Simulation summary

In4P2AsSb in Pm, neutral P-site vacancy (site 4 of 4), simulation box of 32 atoms
functional: r²SCAN
mean outward relaxation of the nearest neighbours around the defect: -0.103 Å
displacement d_max of the most displaced host atom: 0.699 Å

BaBe2N2 in I4/mcm, neutral N self-interstitial, simulation box of 30 atoms
functional: PBEsol
remark: doubtful
calculated largest gap near E_F: 0.457 eV